Calculated properties

Formula, Symmetry, System, Theory, Remark, Result
YErPd2As2P2, No. 99, (1+1) SL, MS1, "doubtful: the run may have ended in a false, metastable or unconverged electronic or spin state", DOS near E_F (about ±0.4 eV) 0.933 states/eV per atom; near-E_F spin polarization -30.36 %; maximum local spin moment 2.809 Bohr magnetons
TiMgGa, P63/mmc, -, WC, -, DOS near E_F (about ±0.4 eV) 0.697 states/eV per atom
V2Cu2AlIn, No. 129, (2+2) SL, optB88-vdW, -, DOS near E_F (about ±0.4 eV) 0.575 states/eV per atom
Hf2Zr3Rh, No. 166, -, DFT (PBEsol), -, DOS near E_F (about ±0.4 eV) 1.105 states/eV per atom